Simulation summary

* rhombohedral ordered Ga0.6Al0.4N (R3m): r²SCAN crystal density 5.032 g/cm^3, nearest-neighbor distance averaged over all atoms 1.910 Å, unit cell dimension a 3.144 Å, lattice constant c 38.52 Å, average nearest-neighbor distance at the 4-coordinate N site 1.926 Å
* Ti2SSe2Te (P3m1): r²SCAN+rVV10 crystal density 5.036 g/cm^3, nearest-neighbor distance averaged over all atoms 2.540 Å, unit cell dimension a 3.558 Å, lattice constant c 12.43 Å, average nearest-neighbor distance at the 6-coordinate Ti site 2.574 Å